Calculated properties

[r²SCAN] La3ScCo4Ge2Si2 (I4mm, no. 107): volume = 19.5 Å³ per atom